{"compound": "RbCaSbCl6", "space_group": "P312", "method": "HSE06", "density [g/cm³]": 2.431, "mean distance to the nearest neighbour [Å]": 2.752, "lattice constant a [Å]": 7.093, "mean distance from the Cl site to its 2 nearest neighbours [Å]": 2.707}